DFT results

| Compound | System | Theory | Remark | Quadrupole coupling C_Q of ¹⁷O [MHz] |
|---|---|---|---|---|
| amorphous InGaZnO4 (a-InGaZnO4) | O atom (bonded to 2 In, 1 Ga and 1 Zn at 1.89 to 2.22 Å), defect-free, quenched sample 7 | r2SCAN with semicore states | such values missed their lab check; a learned potential made the glass | -3.44 |